{"compound": "clean Si(001)-2×1", "system": "reaction AsH3(g) → AsH2* + H* (dissociative adsorption) at the two atoms of one dimer (bare Ge and bare Ge), 2.36 nm² cell", "method": "r2SCAN+rVV10", "remark": "not checked against measurements; the adsorbed state is at another site", "adsorption energy before reaction (negative if bound) [eV]": -0.98}